DFT results

PET-OMat-S (machine-learned potential) gives SnSi₂Ge₃ in I4̄m2 ((001) plane strained biaxially by +2%) a lowest optical phonon at the zone centre (negative if imaginary) of 61.88 cm⁻¹.
SevenNet-0+D3(BJ) (machine-learned potential) gives hafnium zirconium iodide (HfZrI₈) in P2 a lowest optical phonon at the zone centre (negative if imaginary) of 26.00 cm⁻¹.